Computed values

Within DFT (PBEsol), the band of the bend of OH bonded to Hf and Si (mixed with the Si-O stretch of OH bonded to Si; one mode per cell) at the reacting site before the step O-H* + O-Hf(OMe)3* → (O)2Hf(OMe)2* + MeOH (earlier: Hf(OMe)4 monomer binds at O-H and loses OMe as MeOH) on amorphous SiO2 with 4.1 OH/nm² (supercell cross-section 1.5 nm²) (remark: not checked against measurements; one small patch, and a learned potential made the glass) is found to have an infrared intensity (per cell, field normal to the surface) of 73 km/mol.